Calculated properties

Formula & Case & Theory & Frequency of the lowest optical mode at the Γ point [cm^-1] \\
\hline
solid Pb(C6H12NS2)2 (C6H12NS2 has SMILES CCN(C(=S)[S-])C(C)C) & molecular crystal, sp. gr. C2/c, Z(primitive) = 2 & rev-vdW-DF2 & 22 \\